DFT results

Crystal	Symmetry	System	Functional	Lowest zone-center optical phonon frequency (negative if imaginary) [cm-1]
ordered In$_{0.25}$Al$_{0.75}$As$_{0.5}$Sb$_{0.5}$	R3m, #160	biaxial ε$_∥$ = -3%, (0001) plane	HSE	41.66
3R-tungsten disulphide	R3m, #160	shear strain of +2.4% between the [11$\bar{2}$0] and [1$\bar{1}$00] directions	HSE06+D3	307.5